Ba2MgF6 in I4/mmm, +1.5% biaxial strain in the (001) plane, other dimensions held by r²SCAN -> static dielectric constant 15